Cl2Cu3O6Se2 (P-1) was studied in DFT (r2SCAN), where its elastic constant (C24) equals 6.2 GPa, its elastic constant (C25) equals -1.5 GPa, its elastic constant (C26) equals 1.7 GPa, its elastic constant (C34) equals -1.7 GPa, its elastic constant (C35) equals -16.2 GPa and its elastic constant (C36) equals -2.2 GPa.